Calculated properties

formula & symmetry & method & elastic constant C44 [GPa] & Poisson's ratio (Hill average) & longitudinal speed of sound in a polycrystal [km/s] & transverse speed of sound in a polycrystal [km/s] & elastic Debye temperature [K] \\
\hline
La2CaSnO6 & No. 148 & PET-OMAD-S (machine-learned potential) & 54.50 & 0.285 & 5.652 & 3.100 & 421.5 \\